Task: estimate the r2SCAN result for a (010) slab of NaSbO₃ (sodium metaantimonate) (Cmcm, orthorhombic).
Answer: ionisation energy 3.88 eV

Q: What does r2SCAN give for a (100)-oriented cubic antiperovskite Mg₃SbN surface?
A: The ionisation energy is 4.82 eV.

Task: estimate the r2SCAN result for a (021̄)-oriented LiLa₃HfTiO₉ surface (P1̄, triclinic).
Answer: ionisation energy 6.12 eV

Task: estimate the r2SCAN result for a (110) slab of Ca₂SiO₄ (calcium orthosilicate) (Fd3̄m, cubic).
Answer: ionisation energy 4.56 eV

Q: What does r2SCAN give for a (0001)-oriented ordered Cs₀.₅Rb₀.₅K₂P surface (R3̄m, rhombohedral)?
A: The ionisation energy is 1.66 eV.

Q: What does r2SCAN give for a (001) slab of SrHI (strontium hydride iodide) (P4/nmm, tetragonal)?
A: The ionisation energy is 6.59 eV.

Task: estimate the r²SCAN+rVV10 result for a (110) slab of CNCl (chlorocyanogen) (Pmmn, orthorhombic).
Answer: ionisation energy 7.96 eV

Q: What does r2SCAN give for a (111)-oriented CsNbN₂ surface (Fd3̄m, cubic)?
A: The ionisation energy is 2.65 eV.

Q: What does r²SCAN+rVV10 give for a (110)-oriented rutile magnesium difluoride surface?
A: The ionisation energy is 9.28 eV.

Task: estimate the r2SCAN result for the (101) surface of MnCr2VTe4 (P-1).
Answer: ionisation energy 5.02 eV

Task: estimate the r2SCAN result for a (101̄1) slab of BeSiN₂ (beryllium silicon nitride) (R3̄m, rhombohedral).
Answer: ionisation energy 5.82 eV

Task: estimate the r²SCAN+rVV10 result for a (112̄0)-oriented AlP₃O₆F₆ surface (R3̄c, rhombohedral).
Answer: ionisation energy 8.50 eV

Q: What does r²SCAN+rVV10 give for a (001)-oriented AgHg₂InTe₄ surface (P4̄2m, tetragonal)?
A: The ionisation energy is 5.31 eV.

Task: estimate the r2SCAN result for a (001)-oriented AgCuTh₂N₂Te₂ surface (P4̄m2, tetragonal).
Answer: ionisation energy 4.80 eV

Task: estimate the r²SCAN+rVV10 result for a (100)-oriented Ag₃CuTeS surface (I4₁md, tetragonal).
Answer: ionisation energy 5.28 eV

Q: What does r²SCAN+rVV10 give for a (101̄0)-oriented hexagonal barium dichloride surface?
A: The ionisation energy is 7.17 eV.